Relaxed structures from a DFT study of interstitial H near the interface of SiO2 on the polar faces of Al0.25Ga0.75N

They can include metastable forms and reference structures, such as a clean host or a free molecule. Learned potentials proposed many of the starting structures, and made any amorphous part.

A periodic cell (Al20Ga59H7N75O73Si33, charge -1), relaxed in r2SCAN:
267
Lattice="11.4786 0 0 -0.4415 11.4701 0 0.8757 -0.6175 24.9292" pbc="T T T"
N 8.501 7.169 0.49
N 2.305 8.838 0.456
N 4.628 11.062 0.584
N 9.406 4.154 0.691
N 3.296 5.719 0.729
N 0.162 6.447 0.707
N 5.427 7.931 0.69
N 6.243 4.894 0.752
N 10.758 9.563 0.848
N 7.789 10.324 0.847
N 1.886 0.42 0.868
N 10.379 1.132 0.931
N 7.228 1.904 0.87
N 1.037 3.396 0.85
N 4.135 2.698 0.954
Ga 10.294 7.712 1.233
Ga 4.1 9.3 1.216
Ga 6.796 0.082 1.346
Ga 3.75 0.848 1.306
Ga 11.156 4.702 1.339
Ga 8.034 5.406 1.255
Ga 1.921 7.034 1.27
Ga 7.228 8.512 1.301
Al 1.056 10.07 1.278
Ga 9.018 2.39 1.407
Ga 2.789 3.976 1.429
Al 5.023 6.175 1.38
Al 9.489 10.855 1.436
Al 0.598 1.658 1.457
Ga 5.913 3.17 1.5
N 8.038 5.455 3.246
N 10.277 7.727 3.214
N 4.111 9.232 3.222
N 1.105 9.991 3.199
N 6.778 0.092 3.3
N 3.731 0.86 3.284
N 0.631 1.651 3.321
N 11.173 4.696 3.287
N 5.01 6.225 3.281
N 1.975 7.021 3.259
N 7.164 8.489 3.256
N 9.449 10.8 3.311
N 8.978 2.41 3.351
N 5.913 3.211 3.413
N 2.811 4.004 3.363
Ga 1.954 0.334 3.878
Ga 10.329 1.128 3.931
Ga 4.124 2.659 3.946
Ga 1.033 3.442 3.949
Ga 9.394 4.216 3.926
Al 6.322 4.982 3.922
Al 3.264 5.756 3.91
Ga 0.166 6.489 3.876
Ga 8.518 7.229 3.895
Al 5.428 7.996 3.867
Al 2.386 8.769 3.883
Ga 10.787 9.508 3.865
Ga 7.665 10.279 3.916
Ga 4.578 11.027 3.919
Ga 7.213 1.877 3.967
N 1.941 0.349 5.823
N 6.327 4.984 5.817
N 3.234 5.768 5.811
N 8.527 7.258 5.849
N 5.418 8.038 5.78
N 2.408 8.751 5.81
N 10.78 9.522 5.814
N 10.323 1.121 5.864
N 7.193 1.846 5.902
N 4.115 2.659 5.884
N 0.996 3.454 5.878
N 9.444 4.224 5.873
N 0.188 6.463 5.85
N 7.626 10.319 5.875
N 4.602 11.017 5.886
Al 1.929 6.996 6.424
Al 6.768 0.096 6.489
Ga 3.702 0.849 6.483
Ga 0.62 1.631 6.478
Ga 8.983 2.405 6.456
Ga 5.9 3.196 6.489
Ga 2.783 3.97 6.458
Al 11.186 4.709 6.455
Ga 8.081 5.475 6.519
Ga 5.012 6.259 6.505
Ga 10.307 7.755 6.467
Ga 7.179 8.517 6.504
Al 4.144 9.266 6.458
Ga 1.06 10.042 6.463
Ga 9.435 10.789 6.453
N 11.187 4.683 8.335
N 1.931 6.977 8.322
N 6.764 0.118 8.384
N 3.676 0.897 8.434
N 0.654 1.587 8.419
N 8.979 2.392 8.372
N 5.866 3.238 8.439
N 2.811 3.932 8.391
N 10.28 7.785 8.415
N 4.18 9.245 8.371
N 1.072 10.108 8.428
N 9.444 10.777 8.387
N 8.034 5.458 8.469
N 5.059 6.261 8.497
N 7.136 8.492 8.468
Al 4.117 2.688 8.946
Ga 2.383 8.772 8.932
Ga 10.312 1.111 8.982
Ga 7.209 1.922 9.03
Ga 1.031 3.403 9.042
Ga 9.417 4.175 9.011
Ga 3.272 5.7 9.037
Ga 0.123 6.477 8.951
Ga 7.665 10.294 9.014
Ga 4.563 11.057 9.041
Al 1.964 0.382 9.062
Al 6.316 4.962 9.132
Ga 8.518 7.253 9.119
Ga 10.783 9.553 9.095
Al 5.424 8.021 9.162
N 4.082 2.744 10.777
N 10.301 1.129 10.881
N 9.427 4.112 10.909
N 0.159 6.501 10.872
N 2.363 8.701 10.867
N 7.7 10.302 10.926
N 2.001 0.407 11.007
N 7.252 1.932 10.978
N 0.987 3.322 10.984
N 3.199 5.737 11.016
N 4.536 11.039 11.025
N 6.3 4.943 11.081
N 8.538 7.253 11.063
N 10.834 9.597 11.088
Al 1.876 6.969 11.207
N 5.343 8.092 11.151
Ga 6.801 0.125 11.53
Ga 3.814 1.024 11.546
Ga 11.182 4.681 11.52
Al 0.551 1.55 11.567
Al 9.022 2.385 11.564
Ga 5.814 3.096 11.587
Ga 1.186 10.073 11.608
Ga 9.435 10.846 11.575
Ga 2.745 3.906 11.654
Ga 8.142 5.407 11.65
Ga 7.219 8.557 11.707
Al 3.945 9.354 11.674
Ga 4.971 6.226 11.808
Ga 10.34 7.753 11.761
O 5.029 1.969 13.025
O 2.667 9.79 13.11
O 11.724 0.942 13.177
O 9.332 2.132 13.245
H 2.783 3.81 13.172
O 6.97 -0.012 13.297
O 11.285 5.147 13.251
H 10.553 7.88 13.271
O 8.586 5.119 13.36
O 7.497 8.95 13.469
O 4.967 6.018 13.624
O 9.098 11.039 13.728
Si 10.311 1.082 13.97
Si 7.498 10.441 14.069
Si 9.97 5.208 14.184
Si 5.168 2.286 14.645
O 3.266 7.708 14.559
O 6.359 3.405 14.738
Si 3.021 9.295 14.683
O 4.44 10.025 14.865
Si 4.124 6.371 14.959
O 3.691 2.748 15.122
O 9.957 6.56 15.075
O 10.111 3.994 15.229
O 2.966 5.257 15.247
O 10.628 1.464 15.497
O 5.534 1.021 15.56
O 6.916 10.559 15.579
O 1.117 3.269 15.67
Si 2.651 3.772 15.819
O 1.954 9.58 15.848
O 7.713 5.601 15.882
Si 5.353 10.928 15.858
Si 11.035 2.966 16.023
Si 7.101 4.102 16.035
O 5.016 6.613 16.324
Si 8.941 6.746 16.328
O 8.3 8.245 16.551
O 8.086 3.011 16.721
O 11.011 9.898 16.754
H 10.388 7.801 16.906
O 5.858 4.267 17.084
Si 1.02 9.475 17.205
Si 9.607 9.086 17.295
O 4.808 10.567 17.327
O 2.925 3.781 17.39
O 10.584 3.061 17.582
Si 5.573 5.762 17.639
O 8.704 10.524 17.613
O 9.384 5.996 17.72
O 1.159 8.001 17.947
Si 9.016 2.906 18.057
O 1.597 10.565 18.293
O 6.876 6.201 18.538
O 8.864 1.468 18.738
Si 3.113 4.617 18.739
O 4.355 5.653 18.691
Si 8.532 -0.113 18.84
Si 8.387 5.672 18.934
O 9.934 8.799 18.907
Si 4.952 10.978 18.889
O 1.817 5.553 18.987
O 6.944 -0.202 19.086
O 8.513 4.05 19.119
O 4.551 0.883 19.157
Si 1.389 7.089 19.29
Si 1.738 -0.374 19.802
O 3.422 3.436 19.794
O 4.461 9.703 19.792
O 2.139 1.184 20.015
Si 3.624 1.86 20.082
O 2.603 7.8 20.096
Si 9.979 9.801 20.165
O 8.701 10.768 20.239
O 11.247 10.811 20.194
O 8.903 6.418 20.282
O 11.581 6.887 20.281
Si 3.29 9.108 20.744
O 2.198 10.292 20.884
Si 10.166 7.12 21.021
O 10.02 8.703 21.354
O 4.373 1.93 21.517
O 5.807 -0.249 22.076
O 3.678 8.676 22.279
Si 5.267 1.165 22.592
O 10.104 6.447 22.552
O 6.172 8.632 23.162
O 5.349 4.168 23.252
O 11.494 4.267 23.295
O 1.566 7.318 23.253
O 6.464 1.929 23.389
O 10.204 1.909 23.392
O 8.789 4.099 23.391
O 2.757 4.705 23.353
O 7.407 6.242 23.402
O 1.559 0.884 23.503
O 4.696 6.601 23.544
Ga 6.031 10.372 23.51
O 8.217 -0.564 23.574
O 8.736 8.318 23.594
Si 2.709 8.386 23.559
O 10.355 10.34 23.633
O 4.145 0.646 23.731
Ga 7.028 3.715 23.728
Ga 1.191 5.58 23.672
Si 8.97 6.732 23.667
O 2 9.861 23.696
Si 10.217 3.456 23.8
Si 6.164 7.231 23.839
Ga 11.292 0.586 23.873
Si 4.209 5.073 23.854
Si 2.728 -0.054 24.032
Si 8.877 9.85 23.998
H 8.065 1.26 24.773
H 1.941 2.77 24.754
H 11.578 9.039 24.756
H 5.106 2.126 24.869

A periodic cell (Al20Ga59H7N75O73Si33, charge -1), relaxed in r2SCAN:
267
Lattice="11.4786 0 0 -0.4415 11.4701 0 0.8757 -0.6175 24.9292" pbc="T T T"
N 8.483 7.179 0.444
N 2.274 8.85 0.468
N 4.596 11.062 0.573
N 9.378 4.162 0.675
N 6.218 4.904 0.744
N 3.266 5.729 0.717
N 0.137 6.457 0.689
N 5.402 7.931 0.676
N 1.003 3.405 0.835
N 10.727 9.572 0.833
N 7.763 10.313 0.81
N 1.855 0.43 0.855
N 10.346 1.139 0.916
N 7.198 1.906 0.857
N 4.099 2.706 0.95
Ga 8.008 5.42 1.23
Ga 10.264 7.72 1.209
Ga 4.074 9.301 1.211
Ga 6.772 0.08 1.319
Ga 3.716 0.854 1.293
Ga 11.125 4.712 1.321
Ga 1.89 7.04 1.264
Ga 7.204 8.507 1.275
Al 1.019 10.084 1.274
Al 0.565 1.666 1.441
Ga 8.984 2.398 1.387
Ga 2.752 3.987 1.416
Al 4.991 6.179 1.369
Al 9.454 10.859 1.416
Ga 5.882 3.174 1.483
N 7.997 5.46 3.224
N 1.932 7.025 3.249
N 10.237 7.732 3.193
N 7.122 8.489 3.23
N 4.068 9.232 3.211
N 1.06 9.997 3.193
N 6.737 0.091 3.274
N 3.687 0.861 3.27
N 0.589 1.656 3.307
N 8.935 2.414 3.331
N 2.765 4.01 3.349
N 11.131 4.703 3.268
N 4.965 6.227 3.269
N 9.405 10.802 3.292
N 5.87 3.213 3.395
Ga 1.909 0.339 3.867
Ga 10.284 1.134 3.909
Ga 7.169 1.877 3.942
Ga 4.079 2.663 3.923
Ga 0.988 3.448 3.932
Ga 9.352 4.22 3.905
Al 6.28 4.984 3.901
Al 3.218 5.76 3.9
Ga 0.122 6.493 3.861
Ga 8.477 7.232 3.872
Al 5.387 7.997 3.851
Al 2.341 8.773 3.872
Ga 10.742 9.51 3.852
Ga 7.619 10.277 3.893
Ga 4.536 11.028 3.9
N 1.883 0.349 5.815
N 10.266 1.124 5.842
N 6.271 4.981 5.795
N 3.173 5.771 5.802
N 0.136 6.464 5.835
N 8.475 7.257 5.823
N 5.365 8.039 5.763
N 2.352 8.752 5.8
N 10.725 9.518 5.806
N 7.568 10.314 5.849
N 7.138 1.842 5.875
N 4.056 2.66 5.859
N 0.939 3.458 5.862
N 9.391 4.224 5.853
N 4.547 11.015 5.866
Ga 8.922 2.406 6.436
Ga 2.725 3.968 6.443
Al 11.129 4.713 6.442
Al 1.87 7.002 6.418
Al 4.088 9.264 6.443
Ga 9.372 10.793 6.42
Al 6.712 0.094 6.465
Ga 3.65 0.852 6.459
Ga 0.56 1.638 6.457
Ga 5.841 3.188 6.46
Ga 8.027 5.476 6.491
Ga 4.955 6.258 6.482
Ga 10.249 7.743 6.45
Ga 7.128 8.511 6.484
Ga 1.007 10.04 6.454
N 11.118 4.693 8.323
N 1.859 6.992 8.323
N 9.362 10.783 8.349
N 6.697 0.115 8.357
N 3.613 0.897 8.405
N 0.582 1.599 8.399
N 8.904 2.391 8.353
N 5.794 3.22 8.405
N 2.739 3.926 8.377
N 7.967 5.454 8.434
N 10.21 7.76 8.399
N 7.083 8.479 8.448
N 4.114 9.237 8.359
N 1.004 10.103 8.436
N 4.988 6.255 8.465
Al 4.049 2.682 8.934
Al 1.901 0.403 9.016
Ga 10.239 1.113 8.957
Ga 7.134 1.914 9.017
Ga 0.953 3.418 9.035
Ga 9.345 4.176 8.991
Ga 3.195 5.698 9.013
Ga 0.063 6.473 8.972
Ga 2.332 8.771 8.951
Ga 10.675 9.538 9.025
Ga 7.587 10.288 8.986
Ga 4.498 11.054 9.025
Al 6.247 4.944 9.075
Ga 8.452 7.229 9.12
Al 5.368 8.012 9.136
N 3.999 2.72 10.768
N 10.22 1.13 10.855
N 9.333 4.111 10.881
N 11.581 6.495 10.904
N 2.295 8.735 10.943
N 7.613 10.286 10.895
N 1.918 0.421 10.963
N 7.161 1.917 10.979
N 0.888 3.347 10.979
N 6.218 4.903 10.984
N 3.11 5.732 10.975
N 10.69 9.571 11.003
N 4.471 11.026 10.98
N 8.476 7.206 11.08
N 5.3 8.065 11.106
Al 1.817 6.978 11.251
Ga 1.004 10.091 11.337
Ga 6.714 0.104 11.52
Al 0.471 1.572 11.534
Al 8.932 2.392 11.54
Ga 9.336 10.847 11.526
Ga 3.748 0.992 11.569
Ga 5.717 3.083 11.567
Ga 2.669 3.897 11.639
Ga 11.062 4.683 11.555
Ga 8.015 5.356 11.644
Ga 4.907 6.189 11.692
Ga 7.161 8.532 11.688
Al 3.954 9.347 11.726
Ga 10.267 7.724 11.781
O 4.82 1.809 13.03
O 11.688 0.985 13.149
H 2.667 3.73 13.15
O 9.278 2.151 13.212
O 6.911 -0.07 13.287
O 10.833 5.18 13.262
H 10.567 7.985 13.26
O 3.225 9.686 13.309
O 8.179 4.836 13.363
O 4.893 5.738 13.431
O 7.505 8.936 13.437
O 9.078 11.044 13.628
Si 10.262 1.095 13.906
Si 7.504 10.428 14.027
Si 9.519 5.109 14.223
O 3.199 7.405 14.508
Si 4.909 1.827 14.694
Si 4.119 6.072 14.812
Si 3.341 8.987 14.79
O 9.314 6.563 14.913
O 6.224 2.699 15.041
O 2.968 4.958 15.086
O 3.501 2.403 15.252
O 4.837 9.263 15.323
O 5.069 0.368 15.351
O 10.513 1.444 15.446
O 9.916 4.019 15.354
O 0.989 3.221 15.613
O 7.066 10.587 15.583
Si 2.558 3.594 15.837
O 2.26 9.449 15.924
Si 10.922 2.939 15.997
O 5.11 6.266 16.046
Si 5.471 10.602 15.965
H 11.347 7.361 16.09
O 7.256 4.975 16.21
Si 9.891 7.244 16.237
Si 6.85 3.434 16.362
O 9.249 8.753 16.413
O 11.416 10.108 16.89
O 8.021 2.51 17.028
Si 5.889 5.476 17.319
Si 1.393 9.49 17.303
O 2.754 3.809 17.402
O 5.652 3.761 17.418
Si 9.913 9.806 17.441
O 5.211 10.55 17.534
O 10.601 2.932 17.582
O 9.595 6.391 17.57
O 9.417 -0.391 17.814
O 1.313 8.025 18.041
Si 9.09 2.907 18.2
O 6.993 6.244 18.348
O 4.561 5.713 18.366
O 2 10.546 18.397
Si 3.369 4.686 18.617
Si 8.532 5.904 18.687
O 8.74 4.304 18.916
O 10.157 9.085 18.876
O 2.125 5.626 19.118
Si 5.226 10.995 19.078
Si 8.752 0.162 19.222
O 4.814 0.9 19.243
O 9.026 1.743 19.321
O 7.202 -0.154 19.397
Si 1.585 7.109 19.384
O 3.767 3.519 19.68
Si 2.046 -0.268 19.838
O 2.363 1.311 19.91
O 4.694 9.705 19.936
Si 3.86 1.967 20.038
O 9.02 6.624 20.088
O 2.67 7.963 20.233
O 11.555 10.886 20.228
O 11.709 6.828 20.267
Si 10.282 9.899 20.273
O 9.018 10.87 20.47
Si 3.465 9.212 20.864
Si 10.282 7.118 20.964
O 2.493 10.504 21
O 10.308 8.705 21.339
O 4.449 2.019 21.546
O 5.819 -0.214 22.094
O 3.755 8.755 22.413
O 10.076 6.417 22.465
Si 5.276 1.193 22.62
O 1.587 7.322 23.233
O 6.229 8.636 23.159
O 5.34 4.176 23.252
O 11.479 4.284 23.291
O 2.746 4.702 23.338
O 6.467 1.938 23.445
O 10.181 1.928 23.37
O 8.774 4.121 23.377
O 7.401 6.256 23.38
O 1.536 0.903 23.49
O 4.687 6.607 23.53
O 8.795 8.331 23.503
Ga 6.007 10.366 23.516
O 8.194 -0.557 23.565
Si 8.97 6.739 23.604
Si 2.694 8.408 23.596
O 10.334 10.368 23.601
O 4.121 0.651 23.719
Ga 7.017 3.733 23.726
Ga 1.189 5.587 23.655
O 1.938 9.866 23.703
Si 10.199 3.472 23.785
Si 4.195 5.081 23.84
Si 6.155 7.232 23.825
Ga 11.268 0.608 23.86
Si 2.7 -0.046 24.014
Si 8.862 9.854 23.961
H 1.91 2.776 24.739
H 11.552 9.054 24.742
H 8.024 1.269 24.76
H 5.072 2.14 24.867

A periodic cell (Al20Ga59H7N75O73Si33, charge -1), relaxed in r2SCAN:
267
Lattice="11.4786 0 0 -0.4415 11.4701 0 0.8757 -0.6175 24.9292" pbc="T T T"
N 8.493 7.171 0.487
N 2.296 8.833 0.451
N 4.622 11.061 0.587
N 9.402 4.152 0.69
N 6.238 4.891 0.749
N 3.291 5.713 0.734
N 0.157 6.442 0.714
N 5.419 7.929 0.695
N 10.756 9.564 0.845
N 7.787 10.321 0.841
N 1.883 0.416 0.862
N 10.375 1.127 0.927
N 7.226 1.901 0.867
N 1.034 3.393 0.851
N 4.135 2.694 0.951
Ga 10.291 7.712 1.236
Ga 4.093 9.299 1.221
Ga 6.793 0.081 1.349
Ga 3.746 0.847 1.315
Ga 11.153 4.697 1.347
Ga 8.029 5.404 1.257
Ga 1.917 7.031 1.277
Ga 7.222 8.512 1.309
Al 1.054 10.067 1.284
Ga 9.016 2.388 1.409
Ga 2.787 3.97 1.435
Al 5.019 6.171 1.384
Al 9.486 10.853 1.44
Al 0.595 1.654 1.457
Ga 5.911 3.168 1.503
N 8.041 5.457 3.246
N 10.28 7.729 3.215
N 4.112 9.233 3.224
N 1.108 9.991 3.201
N 6.782 0.093 3.3
N 3.733 0.861 3.287
N 0.634 1.65 3.32
N 11.177 4.696 3.29
N 5.013 6.225 3.283
N 1.978 7.022 3.262
N 7.166 8.491 3.259
N 9.452 10.801 3.312
N 8.982 2.41 3.351
N 5.917 3.212 3.414
N 2.814 4.003 3.366
Ga 1.956 0.335 3.885
Ga 10.333 1.13 3.937
Ga 9.399 4.217 3.932
Al 6.327 4.984 3.926
Al 3.268 5.757 3.915
Ga 0.168 6.49 3.883
Ga 8.522 7.231 3.902
Al 5.431 7.997 3.873
Al 2.388 8.771 3.89
Ga 10.79 9.509 3.872
Ga 7.669 10.281 3.923
Ga 4.582 11.028 3.925
Ga 7.218 1.878 3.973
Ga 4.129 2.66 3.953
Ga 1.037 3.441 3.955
N 1.95 0.353 5.827
N 6.338 4.988 5.819
N 3.243 5.772 5.814
N 5.428 8.043 5.784
N 2.416 8.755 5.814
N 10.79 9.527 5.816
N 10.334 1.125 5.868
N 7.205 1.85 5.905
N 4.126 2.663 5.889
N 1.005 3.458 5.882
N 9.455 4.229 5.875
N 0.197 6.467 5.853
N 8.538 7.263 5.854
N 7.637 10.324 5.877
N 4.613 11.021 5.888
Al 1.939 7 6.431
Al 6.781 0.1 6.496
Ga 3.712 0.853 6.49
Ga 0.631 1.636 6.487
Ga 8.996 2.411 6.466
Ga 5.912 3.2 6.494
Ga 2.792 3.974 6.465
Al 11.197 4.713 6.465
Ga 8.094 5.479 6.525
Ga 5.023 6.263 6.511
Ga 10.319 7.761 6.477
Ga 7.19 8.524 6.511
Al 4.153 9.27 6.464
Ga 1.069 10.047 6.475
Ga 9.447 10.794 6.462
N 11.204 4.691 8.345
N 1.945 6.984 8.325
N 6.783 0.123 8.389
N 3.692 0.903 8.437
N 0.673 1.597 8.423
N 8.998 2.402 8.379
N 5.886 3.244 8.441
N 2.827 3.939 8.396
N 10.301 7.797 8.421
N 4.194 9.251 8.374
N 1.085 10.116 8.437
N 9.462 10.785 8.391
N 8.055 5.466 8.471
N 5.078 6.268 8.5
N 7.154 8.507 8.473
Al 4.135 2.695 8.946
Ga 2.396 8.778 8.941
Ga 10.332 1.118 8.993
Ga 7.231 1.926 9.036
Ga 9.437 4.184 9.03
Ga 3.287 5.709 9.041
Ga 0.139 6.485 8.967
Ga 7.69 10.307 9.035
Ga 4.582 11.063 9.045
Al 1.98 0.391 9.075
Ga 1.047 3.41 9.058
Al 6.339 4.97 9.135
Ga 8.538 7.265 9.117
Ga 10.796 9.566 9.118
Al 5.443 8.031 9.164
N 4.11 2.751 10.774
N 10.33 1.145 10.882
N 9.453 4.127 10.932
N 0.177 6.513 10.887
N 2.381 8.709 10.873
N 7.737 10.325 10.946
N 2.023 0.42 11.014
N 7.282 1.936 10.981
N 1.013 3.333 10.999
N 3.221 5.747 11.018
N 8.561 7.272 11.05
N 4.559 11.044 11.025
N 6.335 4.951 11.082
N 10.849 9.613 11.111
Al 1.896 6.978 11.226
N 5.37 8.104 11.152
Ga 6.823 0.135 11.545
Ga 3.838 1.031 11.546
Al 0.571 1.559 11.597
Al 9.054 2.389 11.572
Ga 5.844 3.101 11.574
Ga 11.211 4.692 11.554
Ga 1.201 10.088 11.626
Ga 9.473 10.887 11.645
Ga 2.774 3.912 11.656
Ga 8.178 5.432 11.66
Ga 7.253 8.573 11.704
Al 3.966 9.361 11.663
Ga 4.999 6.232 11.793
Ga 10.351 7.766 11.773
O 5.086 1.923 12.992
O 2.647 9.81 13.111
O 11.718 0.911 13.178
O 9.354 2.145 13.244
H 2.863 3.801 13.166
O 6.967 -0.06 13.313
O 11.365 5.166 13.283
H 10.56 7.88 13.286
O 8.674 5.309 13.371
O 7.583 8.941 13.466
O 5.013 6.013 13.606
O 9.114 11.084 13.78
Si 10.36 1.174 14.061
Si 7.549 10.434 14.067
Si 10.051 5.219 14.216
O 3.245 7.674 14.468
Si 5.249 2.24 14.606
O 6.449 3.361 14.669
Si 2.999 9.255 14.654
Si 4.113 6.346 14.905
O 4.418 9.981 14.864
O 3.822 2.748 15.106
O 10.03 3.958 15.193
O 2.989 5.216 15.191
O 10.08 6.552 15.186
O 1.232 3.022 15.332
O 5.607 0.973 15.534
O 10.685 1.588 15.549
O 6.929 10.457 15.578
Si 2.643 3.694 15.694
O 1.923 9.474 15.838
Si 5.37 10.874 15.828
O 7.722 5.588 15.871
Si 7.105 4.061 15.998
Si 11.188 3.231 16.14
Si 8.927 6.649 16.291
O 4.994 6.652 16.273
O 8.625 8.254 16.53
O 10.941 9.598 16.641
O 8.017 2.974 16.746
H 11.744 4.501 16.751
O 5.822 4.289 16.979
Si 0.979 9.318 17.168
O 2.823 3.726 17.293
Si 9.485 9.37 17.346
O 4.824 10.508 17.299
Si 5.516 5.763 17.568
O 8.654 10.737 17.636
O 10.483 2.863 17.657
O 9.396 6.153 17.76
O 1.071 7.853 17.906
Si 8.95 2.887 18.08
O 1.45 10.448 18.256
O 6.827 6.24 18.451
Si 3.063 4.533 18.643
O 4.286 5.603 18.595
O 9.888 8.884 18.847
O 8.598 1.551 18.923
Si 8.334 5.729 18.907
Si 4.9 10.878 18.87
Si 8.428 -0.034 18.963
O 1.777 5.441 19.018
O 4.53 0.797 19.115
O 8.454 4.123 19.059
O 6.886 -0.372 19.165
Si 1.323 6.966 19.269
O 3.438 3.357 19.686
O 4.371 9.602 19.74
Si 1.69 -0.428 19.765
O 2.132 1.116 19.948
Si 3.616 1.797 20.024
O 2.511 7.722 20.069
O 11.49 6.807 20.232
Si 9.954 9.811 20.183
O 11.197 10.834 20.198
O 8.802 6.467 20.278
O 8.672 10.768 20.279
Si 3.213 9.021 20.714
O 2.128 10.212 20.839
Si 10.111 7.077 21.017
O 10.017 8.673 21.313
O 4.356 1.885 21.463
O 5.775 -0.279 22.075
O 3.631 8.607 22.24
O 10.059 6.423 22.539
Si 5.25 1.151 22.566
O 6.14 8.63 23.169
O 6.456 1.918 23.346
O 5.332 4.152 23.258
O 11.476 4.274 23.291
O 1.524 7.32 23.268
O 10.201 1.907 23.389
O 8.774 4.087 23.391
O 2.745 4.703 23.357
O 7.389 6.242 23.407
O 1.55 0.875 23.496
O 4.684 6.59 23.549
Ga 6.016 10.372 23.519
O 8.204 -0.571 23.567
O 8.73 8.319 23.574
Si 2.691 8.371 23.554
O 10.341 10.339 23.609
O 4.131 0.669 23.721
Ga 7.014 3.697 23.725
Ga 1.181 5.573 23.684
Si 8.948 6.731 23.673
O 2.021 9.865 23.672
Si 10.207 3.453 23.801
Si 6.147 7.229 23.847
Ga 11.285 0.581 23.874
Si 4.199 5.063 23.862
Si 2.727 -0.052 24.028
Si 8.868 9.849 23.995
H 8.066 1.256 24.77
H 1.94 2.769 24.755
H 11.577 9.036 24.753
H 5.094 2.117 24.866
